{"formula": "NiAs-type NbS", "sg": "P63/mmc", "xc": "optB88-vdW", "DOS near E_F (about ±0.2 eV) [states/eV per atom]": 0.703, "mean Fermi velocity ⟨v_F⟩ [10⁵ m/s]": 4.987}